Simulation summary

Within PET-OMAD-S (machine-learned potential), Mg2Cd4SSe5 [P3m1] is found to have a V/N of 26.9 Å^3/atom.
Within PBE+D3(BJ), substitutional As on the Se site (site 1 of 2) in Nb1 Se1 Te1 [P-6m2] (1/12 substitution) is found to have a substitutional energy of 1.39 eV.
Within DFT (PBEsol), the (11-20) facet of As1 In2 Sb1 [P3m1] (6.7 Å slab) is found to have an ionisation energy of 5.01 eV.
Within DFT (PBEsol), the (0001) surface of InC [P63/mmc] (12.5 Å film) is found to have a mean NN distance of 2.223 Å, a film thickness (nucleus to nucleus) of 10.17 Å and a closest atom–atom distance of 2.213 Å.
Within DFT (PBE), the (0 0 1) facet of tellurium [Pm-3m] (12.8 Å slab) is found to have a mean NN distance of 3.115 Å, a film thickness (nucleus to nucleus) of 9.413 Å and a closest atom–atom distance of 3.046 Å.
Within r2SCAN meta-GGA, Cd1 Hg1 Te3 Zn1 [Imm2] is found to have a calculated VBM–CBM gap of 0.64 eV.
Within DFT (PBEsol), a neutral Ta-on-Si antisite (site 3 of 4) in TiTaSi4 [Amm2] (30-atom cell) is found to have a near-Fermi-level density of states (DOS, window half-width ≈ 0.4 eV) of 0.403 states/eV per atom.
Within DFT (PBE), the (0 1 0) facet of Mo4 W1 [Fmmm] (4.4 Å slab) (remark: doubtful: it includes the strain energy of another functional's geometry) is found to have a surface energy σ of 2.80 J m-2.
Within DFT (PBE), the (11-20) surface of Al2CTe [R3m] (3.6 Å film) is found to have an electron affinity of 3.53 eV.
Within DFT (PBEsol), the (1 0 0) facet of Al1 Ga1 Ni4 Re2 [C2/m] (3.5 Å slab) is found to have a work function Φ of 4.77 eV.
The (11-20) facet of platinum diarsenide [P-3m1] (9.0 Å slab) was studied in DFT (PBE), where its mean NN distance equals 2.491 Å, its film thickness (nucleus to nucleus) equals 7.008 Å and its closest atom–atom distance equals 2.464 Å.
Cr1 Ge1 Te2 [Pnnm] was studied in HSE06 hybrid DFT, where its magnetic moment per atom equals 1.01 μB/atom.
Within optB88-vdW, a (0001) slab of iron (≈10-Å-thick layer) (remark: doubtful) is found to have a near-Fermi-level density of states (DOS, window half-width ≈ 0.2 eV) of 1.734 states/eV per atom.
Al3 As4 Ga1 [P-43m] was studied in PET-OMAD-S+D3(BJ) (machine-learned potential), where its highest zone-center phonon frequency of the computed cell equals 374.9 cm^-1.
A neutral S vacancy defect in Mg4 S1 Se3 [Pm] (32-site supercell, all Δμ = 0 relative to the elemental phases) was studied in MACE-MPA-0 (machine-learned potential), where its E_form equals 4.55 eV.
A neutral O vacancy in cubic Y2O3 [Ia-3] (40-atom cell, O-rich) was studied in MACE-MPA-0 (machine-learned potential), where its E_form equals 5.68 eV.